Computed values

formula  space group  system  theory  calculated band gap [eV]  experiment
ordered Mg₀.₅Zn₀.₅SiO₃  R3  ε_[11-20] = -3.6%, uniaxial  GGA-PBEsol  4.65  -
WSTe  P-6m2  under biaxial strain of +1.2% in the (0001) plane  TPSS  0.00  -
WNbCSi  R3m  -  GGA-PBEsol  0.00  -
Mg2ZnO3  P3m1  P3m1 order with 33% unlike pairs  HSE  3.75  -
ordered Zr₀.₈Hf₀.₂N  R-3m  -  LDA  0.00  -
Ti₆BSi₂  P-62m  shear strain of +1.5% between the [1-100] and [0001] directions  r²SCAN  0.00  -
AlN (aluminum nitride)  F-43m  -  HSE  4.59  band gap 5.34 eV (zinc blende, indirect)
ordered Hf₀.₅Zr₀.₅VSi₂  Pmm2  -  r²SCAN  0.00  -
BC₂N  P222₁  +2% uniaxial deformation along [001], cell otherwise fixed  HSE06@PBE  3.52  unstrained BC2N (phase not stated): band gap 2.0 eV
LaYB4C4  P4/m  -  MS2  0.00  -
Ga₅AlP₃As₃  Pmm2  -  HSE06@PBE  2.03  -
Co₃Pt₂Pd  P4/mmm  ε_[110] = +0.8%, uniaxial  GGA-PBEsol  0.00  -
ordered InTe₀.₂₅Se₀.₂₅S₀.₅  -  nanosheet, in-plane uniaxial ε = +2%, ⊥ shortest lattice translation, other dimensions kept constant  GGA-PBE  1.25  -
TiO2  Pnma  -  PBEsol+U  3.48  TiO2 (phase not stated): band gap 3.2 eV (pure)
Y₂GeSiO₇  Cm  -  RPBE  4.58  -
TiSnS₄  P-3m1  under biaxial strain of +0.8% in the (0001) plane  HSE  0.98  -